Calculated properties

NiBe3 in Fm-3m, (110) face by r2SCAN (remark: on (110), next to Ni) -> energy of H2's fragments side by side in r2SCAN -0.96 eV